Task: estimate the SG4 result for a neutral Cr-on-As antisite in Cr3As (Pm-3n) (32-atom cell).
Answer: density of states within about 0.4 eV of the Fermi energy 0.899 states/eV per atom